First-principles data

thortveitite-type Cd₂As₂O₇; HSE06 (remark: or more); least vertical distance from the electrons' band to the next, near its edge, in HSE06: 3 eV
Zr5Si2Sb2 in Cmce; r2SCAN; bulk modulus: 119 GPa
AgGe₆₃ in P4̄3m; r2SCAN; energy of formation: 0.03 eV per atom
Sc4Zr3O12 in P-1; r2SCAN+rVV10; density: 4.84 g/cm³; energy above competing phases: 18 meV/atom; cohesive energy: 7.47 eV/atom